Computed values

Q: What does rev-vdW-DF2 give for NH2NH adsorbed on Ru(0001) with a precoverage of 9.8 NH nm⁻² (1.02 nm² cell) (remark: the layer rearranges into a higher form than its reference, and a lower one may exist)?
A: The q_Bader(ads) is -0.31 e, the change in work function due to adsorption is -0.20 eV and the wavenumber of the stiffest harmonic adsorbate mode is 3325 cm⁻¹.

Q: What does rev-vdW-DF2 give for CH3C(CH2)C(CH2)CH2 adsorbed on Al-terminated RuAl(100)?
A: The q_Bader(ads) is -2.22 e, the change in work function due to adsorption of one adsorbate per 1.07 nm² is 0.47 eV and the wavenumber of the stiffest harmonic adsorbate mode is 3062 cm⁻¹.

Q: What does r2SCAN+rVV10 give for Rh(111) with adsorbed WF6 and no other surface species or termination layer (coverage 1.01 per nm², intact)?
A: The total Bader charge summed over the adsorbate atoms, net of nuclear charge is -0.79 e and the adsorbate-induced work function change is 1.11 eV.

Task: estimate the rev-vdW-DF2 result for AlCl3 adsorbed on Al-terminated θ-CuAl2(001) precovered with 15.7 Al per nm² (1.46 nm² cell).
Answer: q_Bader(ads) -1.19 e, change in work function due to adsorption 0.39 eV and wavenumber of the stiffest harmonic adsorbate mode 506 cm⁻¹

Q: What does r2SCAN+rVV10 give for PH3 adsorbed on amorphous Al2O3 with 7.2 F per nm² (coverage 0.90 per nm², intact) (remark: one small patch, and a learned potential made the glass; the surface is metastable, as it has a lower form)?
A: The total Bader charge summed over the adsorbate atoms, net of nuclear charge is 0.07 e and the VL shift upon adsorption is -0.94 eV.

Task: estimate the rev-vdW-DF2 result for Mo(111) with adsorbed CH2CCHCCH2.
Answer: q_Bader(ads) -1.67 e, change in work function due to adsorption of one adsorbate per 1.2 nm² -0.21 eV and wavenumber of the stiffest harmonic adsorbate mode 3014 cm⁻¹

Task: estimate the rev-vdW-DF2 result for Ti(CH3)2Cp2 adsorbed on Al-terminated Al3Ti(110) precovered with 2.7 CH3CH(CH2)CH3 per nm² (1.87 nm² cell) (remark: the program warned about an electronic state; an adsorbed state may be short-lived; it may split as it lands).
Answer: q_Bader(ads) -0.15 e, change in work function due to adsorption -0.70 eV and wavenumber of the stiffest harmonic adsorbate mode 3165 cm⁻¹

Task: estimate the rev-vdW-DF2 result for IrCl(CO)2 on the Al/Ir-terminated (110) surface of IrAl.
Answer: q_Bader(ads) -1.02 e, change in work function due to adsorption of one adsorbate per 1.02 nm² 0.24 eV and wavenumber of the stiffest harmonic adsorbate mode 2020 cm⁻¹